Formula & Space group & Functional & Result \\
\hline
Ag5MgSbO6 & P-31c & DFT (r2SCAN) & calculated spin-orbit-corrected direct band-gap energy 0.36 eV \\
LuSc$_{3}$(BO$_{3}$)$_{4}$ & #2 & DFT (r2SCAN) & occupation n_2p per B atom 1.0; VBM-referenced center of mass of the occupied B 2p partial DOS -4.42 eV; occupation n_2p per O atom 4.9; VBM-referenced center of mass of the occupied O 2p partial DOS -2.67 eV \\